Simulation summary

With PET-OMAD-S (machine-learned potential), we obtain for chalcopyrite CdGeP2 [I-42d] a formation energy of -0.1 eV/atom. Experiment gives CdGeP2 (I-42d) a formation enthalpy of -0.252 eV/atom.